Computed values

vdW-DF-C09 gives Hf2TiSnS4Se4 (space group C2/m, #12) (remark: doubtful: it includes the strain energy of another functional's geometry) an excess enthalpy over a mechanical mixture of P2/m HfTiS2Se2 and P2/m HfSnS2Se2 of 20.80 meV atom⁻¹.